First-principles data

| Crystal | System | Functional | Remark | Result |
|---|---|---|---|---|
| melt-quenched amorphous InGaZnO₄ (quench rate 3 K/ps) | O atom (bonded to 1 In, 1 Ga and 1 Zn at 1.84 to 2.17 Å), pristine, quenched model 8 | HSE06 on r2SCAN geometries | such values missed their lab check; a learned potential made the glass | nuclear quadrupole coupling constant C_Q of ¹⁷O -3.79 MHz |
| amorphous indium zinc oxide with an atomic In:Zn ratio of 1:5 | O atom (bonded to 4 Zn; 3.90 Å from the defect) at interstitial H (charge +1; as a hydroxyl; nearest metals Zn at 2.5 Å, Zn at 2.5 Å, Zn at 2.6 Å, Zn at 2.7 Å and Zn at 2.8 Å) | DFT-r2SCAN | such values missed their lab check; a learned potential made the glass; includes a lasting rearrangement of the glass | nuclear quadrupole coupling constant C_Q of ¹⁷O 1.50 MHz; ηQ 0.81 |
| amorphous mixed oxide of indium, gallium and zinc in the atomic proportions 3:2:1 | O atom (bonded to 3 In; to 4 In without the defect; 3.74 Å from the defect) at an O vacancy holding one H (charge -1; as H on metal; the missing O was bonded to 2 In and 2 Ga; nearest metals Ga at 2.0 Å, In at 2.1 Å, In at 2.2 Å, Ga at 2.2 Å and In at 3.5 Å) | HSE06 on r2SCAN geometries | such values missed their lab check; a learned potential made the glass; metals trap two of the electrons, and in HSE06 such forms are almost never as stable as charge +1 | nuclear quadrupole coupling constant C_Q of ¹⁷O 4.85 MHz |
| amorphous indium gallium oxide with an atomic In:Ga ratio of 1:1 | O atom (bonded to 1 In and 2 Ga; 2.72 Å from the defect) at an O vacancy holding one H (charge -1; as H on metal; the missing O was bonded to 3 In; nearest metals In at 1.7 Å, In at 1.9 Å, In at 2.4 Å, Ga at 3.4 Å and In at 3.4 Å) | LAK on r2SCAN geometries | such values missed their lab check; a learned potential made the glass; metals trap two of the electrons, and in HSE06 such forms are almost never as stable as charge +1 | nuclear quadrupole coupling constant C_Q of ¹⁷O 4.65 MHz |
| amorphous indium gallium oxide with an atomic In:Ga ratio of 3:1 | O atom (bonded to 3 In at 2.04 to 2.25 Å), pristine, quenched model 4 | r2SCAN with semicore states | such values missed their lab check; a learned potential made the glass | nuclear quadrupole coupling constant C_Q of ¹⁷O 5.56 MHz |
| amorphous mixed oxide of indium, gallium and zinc in the atomic proportions 1:3:2 | O atom (bonded to 1 In, 1 Ga and 1 Zn at 1.87 to 2.10 Å), pristine, quenched model 3 | r2SCAN with semicore states | such values missed their lab check; a learned potential made the glass | nuclear quadrupole coupling constant C_Q of ¹⁷O 4.45 MHz |
| amorphous indium zinc oxide with an atomic In:Zn ratio of 1:2 | O atom (bonded to 1 In and 3 Zn at 1.88 to 2.09 Å), pristine, quenched model 2 | DFT-r2SCAN | such values missed their lab check; a learned potential made the glass | nuclear quadrupole coupling constant C_Q of ¹⁷O 2.32 MHz; ηQ 0.37 |
| amorphous mixed oxide of indium, gallium and zinc in the atomic proportions 1:3:6 | O atom (bonded to 1 In, 1 Ga and 2 Zn; 2.72 Å from the defect) at an O vacancy (charge 0; the missing O was bonded to 1 In, 1 Ga and 2 Zn; nearest metals Ga at 1.7 Å, Zn at 1.7 Å, Zn at 1.9 Å, In at 2.8 Å and Ga at 3.5 Å) | HSE06 on r2SCAN geometries | such values missed their lab check; a learned potential made the glass | nuclear quadrupole coupling constant C_Q of ¹⁷O -2.56 MHz |